{"formula": "monoclinic Cl6I2Rb3U", "sg": "C2/m", "xc": "r²SCAN+U", "formation enthalpy [eV per atom]": -1.88}
{"formula": "orthorhombic CuMoPd4", "sg": "Pmmm", "xc": "r²SCAN", "formation enthalpy [eV per atom]": -0.07}